Simulation summary

Formula; Space group; Case; Method; Remark; Result; experimental value
Pd4MgSr2Si3; P-4m2, no. 115; -; MS0; -; density of electronic states g(E) within roughly 0.4 eV on either side of the Fermi level 0.498 states/eV per atom; -
Sr2Ag2ZrS5; C2/m; (010) surface, 5.8 Å film; optB88-vdW; -; surface energy per unit area 0.96 J m-2; -
ordered Ta0.5Nb0.5W3; Pmmm, no. 47; -; r2SCAN meta-GGA; -; theoretical energy gap 0.00 eV; -
boron monoselenide (BSe); R-3m, no. 166; atomically thin sheet, layer number N = 1; HSE12; -; theoretical energy gap 4.20 eV; -
TaTi2B6; P-31m, no. 162; -; r2SCAN meta-GGA; -; density of electronic states g(E) within roughly 0.4 eV on either side of the Fermi level 0.214 states/eV per atom; -
wolframite-type magnesium wolframate; -; silver replacing magnesium (Ag(Mg)), site fraction 1/4; r2SCAN meta-GGA; -; "lattice parameter along the a axis 4.742 Å; unit-cell parameter b 5.786 Å; lattice parameter c 4.948 Å; mean distance between the dopant and its 6 nearest neighbours 2.219 Å; relative change in volume per atom 3.514 %"; -
Ni4PdCoPt2Si4; I4mm, no. 107; -; vdW-DF-C09; -; "density of electronic states g(E) within roughly 0.4 eV on either side of the Fermi level 0.390 states/eV per atom; enthalpy of mixing ΔH_mix from the P4mm end members PtPdNi2Si2 and PtCoNi2Si2 -1.615 meV/atom"; -
full-Heusler HfNi2Sn; Fm-3m; (110) surface, 11.0 Å film; r2SCAN meta-GGA; -; theoretical energy gap 0.00 eV; bulk HfNi2Sn (Heusler, Fm-3m): band gap 0 eV (a metal, no gap)
Co2BaF6; P-31m, no. 162; (11-20) slab, 10.6 Å thick film; HISS; -; highest spin moment of any atom 2.741 μB; -
Al2Fe6B; P-62m, no. 189; neutral iron vacancy (V(Fe)) (14-fold site), 27-atom simulation cell, with respect to the elemental phases; r2SCAN meta-GGA; -; formation energy 2.03 eV; -
palladium(IV) fluoride (PdF4); Cmce, no. 64; atomically thin sheet, 2-layer slab; HISS; doubtful; theoretical energy gap 1.79 eV; -
Pd2AuSnSb; P3m1; Pb substituting for Sn, 1 in 6; DFT (PBEsol); -; density of electronic states g(E) within roughly 0.4 eV on either side of the Fermi level 0.399 states/eV per atom; -